{"compound": "Sc5AgS8", "space_group": "F-43m", "method": "optB86b-vdW", "electron band mass [m₀]": 0.66}
{"compound": "Na2HfF6", "space_group": "P-62m", "method": "TASK", "electron band mass [m₀]": 2.58}
{"compound": "ordered AlP0.25As0.5Sb0.25", "space_group": "P-42m", "method": "mBJ", "electron band mass [m₀]": 0.26}
{"compound": "Sr2ZnO3", "space_group": "Pnma", "method": "PBEsol", "electron band mass [m₀]": 0.32}
{"compound": "LiLa2AuO2Te2", "space_group": "P-4m2", "method": "MS-B86bl", "remark": "doubtful", "electron band mass [m₀]": 2.74}
{"compound": "SiTeS", "space_group": "I212121", "method": "GLLB-SC", "electron band mass [m₀]": 0.55}
{"compound": "KLu2NbO6", "space_group": "R3", "method": "r2SCAN", "remark": "doubtful", "electron band mass [m₀]": 3.67}
{"compound": "BeCuGaTe3", "space_group": "Cm", "method": "PBEsol", "electron band mass [m₀]": 0.18}